HSE06 ΔSCF predicts that a Si atom (bonded to 1 H at 1.60 Å and 3 Si at 2.32 to 2.35 Å; bonded to the added H; 6.2 Å into the Si from the interface) at interstitial H (charge +1; 7.0 Å into the Si from the interface) in a stack of SiO2 on Si(001) (remark: atoms' shifts narrowly missed their lab check; one small model of the interface; the frozen core made Si's shifts 12% too large in test molecules) has a core-level Si 2p binding-energy shift (relative to the same atom without the defect) of 1.11 eV.

r2SCAN ΔSCF on HSE06 geometries predicts that a Si atom (bonded to 2 O at 1.66 Å, 1 C at 1.89 Å and 1 Si at 2.50 Å; 1.4 Å from the defect's centre; 1.2 Å into the amorphous SiO2 from the interface at the C face (000-1) of 4H-SiC) at an O vacancy (charge 0; 1.7 Å into the amorphous SiO2 from the interface at the C face (000-1) of 4H-SiC) in a stack of atomistic model 3 of SiO₂ on the basal planes of 4H-SiC (remark: atoms' shifts narrowly missed their lab check; one small model of the interface; the frozen core made Si's shifts 12% too large in test molecules; includes this model's interface dipole) has a core-level Si 2p binding-energy shift (relative to the mean line inside the 4H-SiC without the defect) of 1.28 eV.